Calculated properties

At the r²SCAN level, Ti2W2C3 (001) in C2/m (15.4 Å film) shows a work function of 4.04 eV.
At the EV93 level, BaSrMgIn (110) in F-43m (8.8 Å film) shows a work function of 2.54 eV.
At the HSEsol level, Ta2Mo (100) in C2/m (4.0 Å film) shows a work function of 4.21 eV.
According to HSE, SrNbO3 (11-20) in R-3c (8.5 Å film) has a work function of 2.63 eV.
According to r²SCAN+SOC, the (100) surface of YTi2Ir2 in I4/mmm (6.3 Å film) has a work function of 3.92 eV.
At the HSE level, the (010) surface of Y2Ni2Sn in Immm (11.1 Å film) shows a work function of 3.67 eV.
At the r²SCAN+SOC level, Pt2ZnGa2 (100) in P4/mbm (10.4 Å film) shows a work function of 4.89 eV.
At the LDA level, Y3PtAl3Ge2 (10-10) in P-62m (12.0 Å film) shows a work function of 2.82 eV.